Simulation summary

BEEF-vdW run on PrAgAl3 (I4mm), +1.5% (100) biaxial strain, out-of-plane dimension fixed finished: calculated band gap = 0.0 eV
PBEsol run on Ga6AsP5 (C222) finished: hole mass (harmonic mean over directions) = 0.188 m_e
PBEsol run on URu2Si2 (I4/mmm) (remark: not the ground state) finished: net moment = 0.0 μB/atom
r²SCAN run on V3Pt5 (P2/m), using the Mn3Pt5 cell parameters finished: mean distance to the nearest neighbour = 2.679 Å, mean distance from the V site to its 12 nearest neighbours = 2.750 Å